Calculated properties

elemental bismuth in P4/nmm, #129 by GGA-PBE => cell length a 4.642 Å, cell length c 3.271 Å, density 9.846 g/cm^3, average nearest-neighbor distance ⟨dNN⟩ 3.271 Å, minimum first-shell coordination distance d_min of Bi 3.271 Å, distance from bismuth to the furthest atom in its first coordination sphere 3.283 Å [experiment: Bi (rhombohedral, R-3m): density = 9.8 g/cm³ (298 K)]
YInN2 in P4/nmm, #129, +1.6% uniaxial strain along [110] by GGA-PBE => cell length a 3.466 Å, cell length c 9.374 Å, density 6.837 g/cm^3, average nearest-neighbor distance ⟨dNN⟩ 2.296 Å, minimum first-shell coordination distance d_min of In 2.236 Å, distance from indium to the furthest atom in its first coordination sphere 2.474 Å
KSrHfBiO6 in F-43m by GGA-PBEsol => cell length a 8.265 Å, density 7.179 g/cm^3, average nearest-neighbor distance ⟨dNN⟩ 2.232 Å, minimum first-shell coordination distance d_min of Bi 2.076 Å, distance from bismuth to the furthest atom in its first coordination sphere 2.076 Å
Ba2SnTiO6 in P4/mmm, #123, -3% biaxial strain in the (001) plane by GGA-PBE => cell length a 3.996 Å, cell length c 8.382 Å, density 6.666 g/cm^3, average nearest-neighbor distance ⟨dNN⟩ 2.166 Å, minimum first-shell coordination distance d_min of Ba 2.825 Å, distance from barium to the furthest atom in its first coordination sphere 2.943 Å
SiSe2 in Ibam, at 8 GPa by PBE+D3(BJ) => cell length a 4.825 Å, cell parameter along the b axis 9.542 Å, cell length c 5.452 Å, density 4.923 g/cm^3, average nearest-neighbor distance ⟨dNN⟩ 2.267 Å, ⟨d⟩ from the Se site to its 2 NNs 2.267 Å [experiment: SiSe2 (phase not stated) at ambient pressure: density = 3.665 g/cm³]
Tb3Co6Ge2 in Im-3m, #229 by GGA-PBE => cell length a 8.823 Å
NiSBr, 2D sheet by LDA => cell length a 3.307 Å, cell parameter along the b axis 4.540 Å, average nearest-neighbor distance ⟨dNN⟩ 2.258 Å, vertical distance between the top and bottom atoms 5.272 Å, minimum first-shell coordination distance d_min of S 2.206 Å, distance from sulfur to the furthest atom in its first coordination sphere 2.312 Å
Fe2CoNiB4 in Pm, #6 by GGA-PBEsol => cell length a 5.216 Å, cell parameter along the b axis 2.992 Å, cell length c 7.851 Å, density 7.389 g/cm^3, average nearest-neighbor distance ⟨dNN⟩ 1.947 Å, conventional unit cell angle β 90.85 degrees